At the PBEsol level, MnNi5Cu6 in Immm (at 9 GPa) shows a volume per atom of 11 Å^3/atom.